Calculated properties

[transition-state theory on r2SCAN+rVV10 (no better than guessing on published processes)] H-passivated Si(100)-2×1 surface (one H per dimer atom) relative to amorphous SiO2 with 4.1 OH groups per nm², initial uptake of MoCl5 after the inhibitor trimethoxy(propyl)silane (100 Pa; a layer with a one-molecule gap in each cell wherever it stays), 10 Pa precursor partial pressure (remark: this method missed its lab check on sticking probabilities; first steps on ideal surfaces, not a film's selectivity; one patch of a glass that a learned potential made; the slab has a lower form; this approach missed its lab check on selectivity; uptake on SiO2 may be too low): log10 of the uptake rate on hydrogen-terminated silicon relative to SiO2 at 250 °C = -3.8, log10 of the uptake rate on hydrogen-terminated silicon relative to SiO2 at 400 °C = -2.9, log10 of the uptake rate on hydrogen-terminated silicon relative to SiO2 at 550 °C = -2.3